| compound | system | functional | remark | result |
|---|---|---|---|---|
| 4-layer-thick MoS₂ film with an AbA/CaC/AbA/BaB layer sequence | stacking listed bottom to top, anions in uppercase | optB86b-vdW | not checked against measurements | energy of the valence band top measured from the vacuum level above -5.548 eV; conduction band edge with respect to the vacuum level above the slab -4.527 eV |
| antiparallel bilayer of WSe2 in AbA BaB stacking | stacking listed bottom to top, anions in uppercase | LDA | not checked against measurements | energy of the valence band top measured from the vacuum level above -5.221 eV; conduction band edge with respect to the vacuum level above the slab -3.960 eV |
| a 4-layer stack of H-MoTe2 in AbA BcB CbC BaB stacking | sites lettered from the bottom, anions in capitals | rev-vdW-DF2 with spin-orbit coupling | not checked against measurements | absolute K-point VBM position (referenced to the vacuum above) -4.955 eV; wavefunction weight on layer 1 from the bottom at the valence band edge E_v 0.00 %; wavefunction weight on layer 2 from the bottom at the valence band edge E_v 0.00 %; wavefunction weight on layer 3 from the bottom at the valence band edge E_v 2 %; wavefunction weight on layer 4 from the bottom at the valence band edge E_v 98 %; CBM energy at 0.60 of the distance from Γ to K, referenced to the top-surface vacuum level -4.204 eV |
| MoSSe/MoSe₂ heterobilayer with AbA CbC stacking (top layer S-Mo-Se from the bottom up) | bottom-up stacking notation, uppercase anions, strained into a commensurate 1×1 cell | optB86b-vdW | not checked against measurements | energy of the valence band top measured from the vacuum level above -4.804 eV; conduction band edge with respect to the vacuum level above the slab -3.945 eV |
| single-layer GaS covered by an antiparallel HfS₂ monolayer in the AbbA BaC arrangement | bottom-up stacking notation, uppercase anions, strained into a commensurate 1×1 cell | LDA | not checked against measurements | energy of the valence band top measured from the vacuum level above -6.276 eV; conduction band edge with respect to the vacuum level above the slab -5.473 eV |
| 5-layer stack of WS2 in AbA BcB CaC BcB CaC stacking | stacking listed bottom to top, anions in uppercase | LDA | not checked against measurements | energy of the valence band top measured from the vacuum level above -5.320 eV; conduction band edge with respect to the vacuum level above the slab -4.366 eV |
| an antiparallel bilayer of ZrSe2 in AbC AcB stacking | sites lettered from the bottom, anions in capitals | LDA | not checked against measurements; rough, as the gap is nearly or fully closed | energy of the valence band top measured from the vacuum level above -5.546 eV; conduction band edge with respect to the vacuum level above the slab -5.420 eV |
| an antiparallel bilayer of PtS2 on HfS2 in AbC AcB stacking | sites lettered from the bottom, anions in capitals, strained to a common lattice | rev-vdW-DF2 | not checked against measurements | energy of the valence band top measured from the vacuum level above -6.395 eV; conduction band edge with respect to the vacuum level above the slab -5.459 eV |
| bilayer of α-In2Se3-type Ga2Se3 (fourfold side up) on α-In2Se3-type Ga2Se3 (fourfold side down) in AbBcA BcAaB stacking | stacking listed bottom to top, anions in uppercase | LDA | not checked against measurements | energy of the valence band top measured from the vacuum level above -4.920 eV; conduction band edge with respect to the vacuum level above the slab -4.118 eV |
| single layer of Ga₂S₃ adopting an α-In₂Se₃-type lattice | biaxial strain of +2%, optimized from a polar starting geometry, lower metal four-coordinate and upper metal six-coordinate | HSE06 on r2SCAN+rVV10 geometries | not checked against measurements | E_VBM − E_vac(top) at 0.32 of the way from Γ to M -7.620 eV; conduction band minimum at Γ relative to the top vacuum level -5.049 eV |
| stack of MoS2, MoS2 and WS2 (bottom to top) in AbA CaC BcB stacking | bottom-up stacking notation, uppercase anions, strained into a commensurate 1×1 cell | rev-vdW-DF2 | not checked against measurements | energy of the valence band top measured from the vacuum level above -5.465 eV; conduction band edge with respect to the vacuum level above the slab -4.354 eV |
| R-type BN homobilayer with Ab Bc stacking | stacking listed bottom to top, anions in uppercase | HSE06 on r2SCAN+rVV10 geometries | not checked against measurements | absolute K-point VBM position (referenced to the vacuum above) -6.512 eV; wavefunction weight on layer 1 from the bottom at the valence band edge E_v 100 %; wavefunction weight on layer 2 from the bottom at the valence band edge E_v 0.00 % |
| a bilayer of MoSSe (S-Mo-Se from the bottom) on MoSSe (Se-Mo-S from the bottom) in AbA BcB stacking | sites lettered from the bottom, anions in capitals | rev-vdW-DF2 | not checked against measurements | energy of the valence band top measured from the vacuum level above -4.879 eV; conduction band edge with respect to the vacuum level above the slab -3.968 eV |
| monolayer PtSe₂ on monolayer SnS₂ (parallel, AbC AbC stacking) | bottom-up stacking notation, uppercase anions, strained into a commensurate 1×1 cell | r2SCAN+rVV10 | not checked against measurements | vacuum-aligned VBM (upper-side vacuum as zero, at 0.10 of the Γ-to-K path) -5.939 eV; wavefunction weight on layer 1 from the bottom at the valence band edge E_v 0.00 %; wavefunction weight on layer 2 from the bottom at the valence band edge E_v 100 %; CBM energy at the M point referenced to the top-surface vacuum level -5.265 eV; layer-projected weight of the conduction band minimum (CBM) on layer 1 from the bottom 95 %; layer-projected weight of the conduction band minimum (CBM) on layer 2 from the bottom 5 % |
| single-layer GaSe covered by an antiparallel PtSe₂ monolayer in the AbbA BaC arrangement | bottom-up stacking notation, uppercase anions, strained into a commensurate 1×1 cell | optB86b-vdW | not checked against measurements | energy of the valence band top measured from the vacuum level above -5.622 eV; conduction band edge with respect to the vacuum level above the slab -4.499 eV |
| bilayer heterostructure of H-WSTe atop MoSe₂ (stacking sequence AbA CaC, S-W-Te with S at the interface) | bottom-up stacking notation, uppercase anions, strained into a commensurate 1×1 cell | r2SCAN+rVV10 | not checked against measurements | VB edge position at Γ relative to E_vac on the upper side -3.816 eV; wavefunction weight on layer 1 from the bottom at the valence band edge E_v 57 %; wavefunction weight on layer 2 from the bottom at the valence band edge E_v 43 %; CBM energy at 0.56 of the distance from Γ to K, referenced to the top-surface vacuum level -3.060 eV; layer-projected weight of the conduction band minimum (CBM) on layer 1 from the bottom 4 %; layer-projected weight of the conduction band minimum (CBM) on layer 2 from the bottom 96 % |
| AbC AcB structure of the antiparallel (AP) bilayer with SnS₂ above HfS₂ | bottom-up stacking notation, uppercase anions, strained into a commensurate 1×1 cell | optB86b-vdW | not checked against measurements | energy of the valence band top measured from the vacuum level above -6.537 eV; conduction band edge with respect to the vacuum level above the slab -5.364 eV |
| AbC AcB structure of the antiparallel (AP) bilayer with PtSe₂ above ZrS₂ | bottom-up stacking notation, uppercase anions, strained into a commensurate 1×1 cell | r2SCAN+rVV10 | not checked against measurements | vacuum-aligned VBM (upper-side vacuum as zero, at 0.14 of the Γ-to-K path) -5.951 eV; wavefunction weight on layer 1 from the bottom at the valence band edge E_v 2 %; wavefunction weight on layer 2 from the bottom at the valence band edge E_v 98 %; CBM energy at the M point referenced to the top-surface vacuum level -5.277 eV; layer-projected weight of the conduction band minimum (CBM) on layer 1 from the bottom 99 %; layer-projected weight of the conduction band minimum (CBM) on layer 2 from the bottom 1 % |
| an antiparallel bilayer of SnS2 in AbC AcB stacking | at +2% biaxial strain, sites lettered from the bottom, anions in capitals | HSE06 on r2SCAN+rVV10 geometries | not checked against measurements | vacuum-aligned VBM (upper-side vacuum as zero, at 0.48 of the Γ-to-K path) -7.488 eV; wavefunction weight on layer 1 from the bottom at the valence band edge E_v 48 %; wavefunction weight on layer 2 from the bottom at the valence band edge E_v 52 %; CBM energy at the M point referenced to the top-surface vacuum level -5.135 eV; layer-projected weight of the conduction band minimum (CBM) on layer 1 from the bottom 40 %; layer-projected weight of the conduction band minimum (CBM) on layer 2 from the bottom 60 % |
| MoSSe-on-WSe₂ heterobilayer in AbA BaB registry (Se-Mo-S with Se at the interface) | bottom-up stacking notation, uppercase anions, strained into a commensurate 1×1 cell | rev-vdW-DF2 | not checked against measurements | energy of the valence band top measured from the vacuum level above -6.027 eV; conduction band edge with respect to the vacuum level above the slab -4.764 eV |
| R-type MoSe₂ homobilayer with AbA BcB stacking | biaxially strained by -1%, stacking written from the bottom layer up, anion sites capitalized | rev-vdW-DF2 with spin-orbit coupling | not checked against measurements | absolute K-point VBM position (referenced to the vacuum above) -5.394 eV; wavefunction weight on layer 1 from the bottom at the valence band edge E_v 1 %; wavefunction weight on layer 2 from the bottom at the valence band edge E_v 99 %; CBM energy at 0.55 of the distance from Γ to K, referenced to the top-surface vacuum level -4.211 eV; layer-projected weight of the conduction band minimum (CBM) on layer 1 from the bottom 58 %; layer-projected weight of the conduction band minimum (CBM) on layer 2 from the bottom 42 % |
| bilayer heterostructure of H-WSTe atop WSe₂ (stacking sequence AbA BaB, S-W-Te with S at the interface) | bottom-up stacking notation, uppercase anions, strained into a commensurate 1×1 cell | optB86b-vdW | not checked against measurements | energy of the valence band top measured from the vacuum level above -3.824 eV; conduction band edge with respect to the vacuum level above the slab -3.215 eV |
| SnS-type GeSe monolayer | uniaxial strain ε = +4% (armchair), other in-plane axis fixed, optimized from a polar initial guess | LDA | not checked against measurements | energy of the valence band top measured from the vacuum level above -4.637 eV; conduction band edge with respect to the vacuum level above the slab -3.701 eV |
| parallel bilayer of WSi2N4 on MoSi2N4 in AbBcBbA CaAbAaC stacking | bottom-up stacking notation, uppercase anions, strained into a commensurate 1×1 cell | rev-vdW-DF2 with spin-orbit coupling | not checked against measurements | VB edge position at Γ relative to E_vac on the upper side -5.379 eV; wavefunction weight on layer 1 from the bottom at the valence band edge E_v 2 %; wavefunction weight on layer 2 from the bottom at the valence band edge E_v 98 %; conduction band minimum at K relative to the top vacuum level -3.984 eV; layer-projected weight of the conduction band minimum (CBM) on layer 1 from the bottom 100 %; layer-projected weight of the conduction band minimum (CBM) on layer 2 from the bottom 0.00 % |
| antiparallel bilayer of HfS2 on H-MoTe2 in AbA CbA stacking | bottom-up stacking notation, uppercase anions, strained into a commensurate 1×1 cell | r2SCAN+rVV10 | not checked against measurements; rough, as the gap is nearly or fully closed | absolute K-point VBM position (referenced to the vacuum above) -5.290 eV; wavefunction weight on layer 1 from the bottom at the valence band edge E_v 100 %; wavefunction weight on layer 2 from the bottom at the valence band edge E_v 0.00 %; CBM energy at the M point referenced to the top-surface vacuum level -5.189 eV; layer-projected weight of the conduction band minimum (CBM) on layer 1 from the bottom 3 %; layer-projected weight of the conduction band minimum (CBM) on layer 2 from the bottom 97 % |
| Janus WSSe monolayer (Se-W-S, S facing up) on a single WSe₂ layer in AbA BcB registry | bottom-up stacking notation, uppercase anions, strained into a commensurate 1×1 cell | HSE06 on r2SCAN+rVV10 geometries | not checked against measurements | VB edge position at Γ relative to E_vac on the upper side -6.054 eV; wavefunction weight on layer 1 from the bottom at the valence band edge E_v 19 %; wavefunction weight on layer 2 from the bottom at the valence band edge E_v 81 %; conduction band minimum at K relative to the top vacuum level -4.189 eV; layer-projected weight of the conduction band minimum (CBM) on layer 1 from the bottom 0.00 %; layer-projected weight of the conduction band minimum (CBM) on layer 2 from the bottom 100 % |
| single layer of In₂S₃ adopting an α-In₂Se₃-type lattice | biaxial strain of -2%, optimized from a polar starting geometry, lower metal four-coordinate and upper metal six-coordinate | LDA | not checked against measurements; another form is lower than the polar one | energy of the valence band top measured from the vacuum level above -7.044 eV; conduction band edge with respect to the vacuum level above the slab -5.877 eV |
| a parallel bilayer of MoSe2 on WSe2 in AbA CaC stacking | sites lettered from the bottom, anions in capitals, strained to a common lattice | r2SCAN+rVV10 | not checked against measurements | VB edge position at Γ relative to E_vac on the upper side -5.282 eV; wavefunction weight on layer 1 from the bottom at the valence band edge E_v 62 %; wavefunction weight on layer 2 from the bottom at the valence band edge E_v 38 %; conduction band minimum at K relative to the top vacuum level -4.000 eV; layer-projected weight of the conduction band minimum (CBM) on layer 1 from the bottom 0.00 %; layer-projected weight of the conduction band minimum (CBM) on layer 2 from the bottom 100 % |
| bilayer SnSe₂ (antiparallel, AbC AcB stacking) | stacking listed bottom to top, anions in uppercase | rev-vdW-DF2 | not checked against measurements | energy of the valence band top measured from the vacuum level above -6.072 eV; conduction band edge with respect to the vacuum level above the slab -5.540 eV |
| a 4-layer stack of GaSe in AbbA BccB AbbA BccB stacking | sites lettered from the bottom, anions in capitals | optB86b-vdW | not checked against measurements | energy of the valence band top measured from the vacuum level above -5.405 eV; conduction band edge with respect to the vacuum level above the slab -4.296 eV |
| an SnS-type monolayer of SnTe | relaxed from a polar start | r2SCAN+rVV10 | not checked against measurements | valence band maximum relative to the vacuum above (at 0.80 of the way from Γ to X) -4.209 eV; CBM energy at 0.83 of the distance from Γ to Y, referenced to the top-surface vacuum level -3.290 eV |
| SnS-type GeS monolayer | under -1% biaxial strain, relaxed from a polar initial structure | PBEsol | not checked against measurements | energy of the valence band top measured from the vacuum level above -4.441 eV; conduction band edge with respect to the vacuum level above the slab -3.363 eV |